Simulation summary

When the aqueous conversion of [Au(C10H13N2O8)(OH)]⁻ (distorted square pyramidal, singlet, ligand bound by 2 amine N and 2 carboxyl O, protonated at carboxyl O) to [Au(C10H12N2O8)]⁻ (square planar, singlet, ligand bound by 2 amine N and 2 carboxyl O) (balanced by liquid water; ligand, in any protonation state: ethylenediaminetetraacetate) is calculated with PBE0-D3(BJ)/SMD//B3LYP-D4 with no outer waters (remark: not checked against measurements), the standard Gibbs energy change at 25 °C is -7.6 kJ/mol.